Simulation summary

crystal & system & functional & remark & result \\
\hline
gas-phase reaction ZnMe(hfac) → ZnMe + hfac & hfac: hexafluoroacetylacetonato & a collision-limit estimate on PBE0-D3(BJ) & not checked against measurements & log10 of an upper bound on the high-pressure rate constant in s⁻¹ (200 °C) -27.4; log10 of an upper bound on the high-pressure rate constant in s⁻¹ (300 °C) -19.2; log10 of an upper bound on the high-pressure rate constant in s⁻¹ (400 °C) -13.5 \\
gas-phase reaction Fe(CO)4(PF3) → Fe(CO)4 + PF3 & - & a collision-limit estimate on CCSD(T)//PBE0-D3(BJ) & not checked against measurements; a ground state's spin is unsure; a large T1 diagnostic & log10 of an upper bound on the high-pressure rate constant in s⁻¹ (200 °C) -1.5; log10 of an upper bound on the high-pressure rate constant in s⁻¹ (300 °C) 2.3; log10 of an upper bound on the high-pressure rate constant in s⁻¹ (400 °C) 4.8 \\
gas-phase reaction Ni(triaz)2 → Ni(triaz) + triaz & triaz: 1,3-diisopropyltriazenido & a collision-limit estimate on PBE0-D3(BJ) & not checked against measurements; a ground state's spin is unsure & log10 of an upper bound on the high-pressure rate constant in s⁻¹ (200 °C) -12.5; log10 of an upper bound on the high-pressure rate constant in s⁻¹ (300 °C) -6.4; log10 of an upper bound on the high-pressure rate constant in s⁻¹ (400 °C) -2.2 \\
gas-phase reaction ZnCl(OCH2CF3) → ZnCl + OCH2CF3 & - & a collision-limit estimate on PBE0-D3(BJ) & not checked against measurements & log10 of an upper bound on the high-pressure rate constant in s⁻¹ (200 °C) -19.0; log10 of an upper bound on the high-pressure rate constant in s⁻¹ (300 °C) -12.4; log10 of an upper bound on the high-pressure rate constant in s⁻¹ (400 °C) -7.8 \\
gas-phase reaction GaEt3(OMe2) → GaEt3 + Me2O & - & a collision-limit estimate on ωB97M-V//PBE0-D3(BJ) & not checked against measurements & log10 of an upper bound on the high-pressure rate constant in s⁻¹ (200 °C) 12.0; log10 of an upper bound on the high-pressure rate constant in s⁻¹ (300 °C) 12.9 \\
the gas-phase reaction WOCl4 → WCl4 + O & - & a collision-limit estimate on ωB97M-V//PBE0-D3(BJ) & not checked against measurements; unsure, as CCSD(T) disagrees & log10 of an upper bound on the high-pressure rate constant in s⁻¹ (200 °C) -43.7; log10 of an upper bound on the high-pressure rate constant in s⁻¹ (300 °C) -33.0; log10 of an upper bound on the high-pressure rate constant in s⁻¹ (400 °C) -25.6 \\
the gas-phase reaction Cu(hfac)(thf) → Cu(hfac) + THF & hfac: hexafluoroacetylacetonato, thf: tetrahydrofuran & a collision-limit estimate on ωB97M-V//PBE0-D3(BJ) & not checked against measurements & log10 of an upper bound on the high-pressure rate constant in s⁻¹ (200 °C) 6.6; log10 of an upper bound on the high-pressure rate constant in s⁻¹ (300 °C) 8.6; log10 of an upper bound on the high-pressure rate constant in s⁻¹ (400 °C) 10.1 \\
gas-phase reaction GeCl2(py) → GeCl2 + pyridine & py: pyridine & a collision-limit estimate on PBE0-D3(BJ) & not checked against measurements & log10 of an upper bound on the high-pressure rate constant in s⁻¹ (200 °C) 7.5; log10 of an upper bound on the high-pressure rate constant in s⁻¹ (300 °C) 9.3; log10 of an upper bound on the high-pressure rate constant in s⁻¹ (400 °C) 10.7 \\
gas-phase reaction NbO(OEt)3 → NbO(OEt)2 + OEt & - & a collision-limit estimate on PBE0-D3(BJ) & not checked against measurements & log10 of an upper bound on the high-pressure rate constant in s⁻¹ (200 °C) -27.7; log10 of an upper bound on the high-pressure rate constant in s⁻¹ (300 °C) -19.4; log10 of an upper bound on the high-pressure rate constant in s⁻¹ (400 °C) -13.6 \\
gas-phase reaction InMe2(NSi2H6) → InMe2 + NSi2H6 & NSi2H6: disilylamido & a collision-limit estimate on ωB97M(2)//PBE0-D3(BJ) & not checked against measurements & log10 of an upper bound on the high-pressure rate constant in s⁻¹ (200 °C) -21.0; log10 of an upper bound on the high-pressure rate constant in s⁻¹ (300 °C) -13.8; log10 of an upper bound on the high-pressure rate constant in s⁻¹ (400 °C) -8.8 \\
gas-phase reaction SnH2Me2 → SnHMe2 + H & - & a collision-limit estimate on r2SCAN-D4//PBE0-D3(BJ) & not checked against measurements & log10 of an upper bound on the high-pressure rate constant in s⁻¹ (200 °C) -16.9; log10 of an upper bound on the high-pressure rate constant in s⁻¹ (300 °C) -11.0; log10 of an upper bound on the high-pressure rate constant in s⁻¹ (400 °C) -6.9 \\
gas-phase reaction Mg(iBu)Cl → MgCl + iBu & - & a collision-limit estimate on PBE0-D3(BJ) & not checked against measurements & log10 of an upper bound on the high-pressure rate constant in s⁻¹ (200 °C) -7.4; log10 of an upper bound on the high-pressure rate constant in s⁻¹ (300 °C) -2.8; log10 of an upper bound on the high-pressure rate constant in s⁻¹ (400 °C) 0.4 \\
gas-phase reaction PMe2(OtBu) → PMe2 + OtBu & - & a collision-limit estimate on ωB97M(2)//PBE0-D3(BJ) & not checked against measurements & log10 of an upper bound on the high-pressure rate constant in s⁻¹ (200 °C) -20.4; log10 of an upper bound on the high-pressure rate constant in s⁻¹ (300 °C) -13.4; log10 of an upper bound on the high-pressure rate constant in s⁻¹ (400 °C) -8.5 \\
the gas-phase reaction [TiH4]2 → 2 TiH4 & - & a collision-limit estimate on PBE0-D3(BJ) & not checked against measurements & log10 of an upper bound on the high-pressure rate constant in s⁻¹ (200 °C) -4.9; log10 of an upper bound on the high-pressure rate constant in s⁻¹ (300 °C) -1.2; log10 of an upper bound on the high-pressure rate constant in s⁻¹ (400 °C) 1.3 \\
gas-phase reaction Ge(OH) → Ge + OH & - & a collision-limit estimate on ωB97M-V//PBE0-D3(BJ) & not checked against measurements & log10 of an upper bound on the high-pressure rate constant in s⁻¹ (200 °C) -29.4; log10 of an upper bound on the high-pressure rate constant in s⁻¹ (300 °C) -21.5; log10 of an upper bound on the high-pressure rate constant in s⁻¹ (400 °C) -16.0 \\
gas-phase reaction SeMeCl → SeCl + Me & - & a collision-limit estimate on CCSD(T)//PBE0-D3(BJ) & not checked against measurements & log10 of an upper bound on the high-pressure rate constant in s⁻¹ (200 °C) -11.2; log10 of an upper bound on the high-pressure rate constant in s⁻¹ (300 °C) -6.2; log10 of an upper bound on the high-pressure rate constant in s⁻¹ (400 °C) -2.8 \\